Within r2SCAN+D3(BJ)-ATM+SOC, Cd substituting for Au in Au3Cu (space group Pm-3m) (1 in 24) (remark: doubtful: it includes the strain energy of another functional's geometry) is found to have a substitutional energy of -0.27 eV.